{"formula": "TiTaSi2", "sg": "R-3m", "case": "(11-20) surface plane, 5.4 Å thin film", "xc": "DFT (PBE)", "E_surf [J m-2]": 1.87}
{"formula": "MgCdZnO3", "sg": "P3m1", "case": "(11-20) surface, 5.0 Å film", "xc": "DFT (PBEsol)", "E_surf [J m-2]": 1.01}